{"formula": "tungsten silicide (WSi2)", "sg": "No. 139", "case": "0.2 at.% excess W", "xc": "RPBE + transition-state theory with r2SCAN vibrations", "remark": "the same calculation in r2SCAN missed its lab check on diffusion in compounds; may not be converged with the cell's size; a lower path may exist", "Ea(Df.u., ⊥ c, 300 °C) for net transport of whole formula units, non-tracer [eV]": 1.12, "lg(D⊥c/(cm²/s)) for net, non-tracer transport of complete formula units, T = 100 °C": -19.7, "lg(D⊥c/(cm²/s)) for net, non-tracer transport of complete formula units, T = 300 °C": -14.4, "lg(D⊥c/(cm²/s)) for net, non-tracer transport of complete formula units, T = 400 °C": -12.9}
{"formula": "Al6Re", "sg": "No. 63", "case": "0.2 at.% excess Al", "xc": "PBEsol + transition-state theory with r2SCAN vibrations", "remark": "the same calculation in r2SCAN missed its lab check on diffusion in compounds; a lower path may exist; may depend on the cell's size", "activation energy for net-transport (non-tracer) diffusion of whole formula units along the c axis at 300 °C [eV]": 3.82, "log10 Dc of whole formula units (Dc in cm²/s, net transport along c, not tracer) at 100 °C": -53.4, "log10 Dc of whole formula units (Dc in cm²/s, net transport along c, not tracer) at 300 °C": -35.3, "log10 Dc of whole formula units (Dc in cm²/s, net transport along c, not tracer) at 400 °C": -30.3}